Simulation summary

At the MACE-MPA-0+D3(BJ) (machine-learned potential) level, TiSnS₄ (titanium tin sulfide) [P3m1, trigonal] shows a bulk elastic modulus of 46 GPa.

At the MACE-MPA-0 (machine-learned potential) level, MnFe₇B₄ (manganese iron boride) [Cmm2, orthorhombic] shows a bulk elastic modulus of 210 GPa.

At the MACE-MPA-0 (machine-learned potential) level, Pb₃SSe₂ [P-3m1, trigonal] shows a bulk elastic modulus of 45 GPa.

According to PET-OMat-S (machine-learned potential), intermetallic PtCoPd [Imm2, orthorhombic] has a bulk elastic modulus of 175 GPa.

According to MACE-MPA-0 (machine-learned potential), intermetallic Co₂RuNi [Cmmm, orthorhombic] has a bulk elastic modulus of 222 GPa.

At the AM05 level, cupric selenide [F-43m, cubic] shows a bulk elastic modulus of 77 GPa.

At the GGA-PBE level, Co [Fm-3m] shows a bulk elastic modulus of 210 GPa. In the lab, it shows a bulk modulus of 187 GPa (fcc).

According to MACE-MPA-0 (machine-learned potential), InGaAlSb₃ (indium gallium aluminum antimonide) [P3m1, trigonal] has a bulk elastic modulus of 46 GPa.

At the PET-OMat-S (machine-learned potential) level, intermetallic Pt₇Li [Fm-3m, cubic] shows a bulk elastic modulus of 208 GPa.

At the MACE-MPA-0+D3(BJ) (machine-learned potential) level, Zr3GeO8 [C2/m] shows a bulk elastic modulus of 188 GPa.

According to PET-OMat-S (machine-learned potential), BaCa₂Sb₂ (barium calcium antimonide) [P-3m1, trigonal] has a bulk elastic modulus of 30 GPa.

At the PBE+D3(BJ) level, CsCl-type caesium fluoride shows a bulk elastic modulus of 27 GPa. When CsF (NaCl structure, Fm-3m) is measured, the bulk modulus is 23.89 GPa (298 K, from single-crystal elastic constants).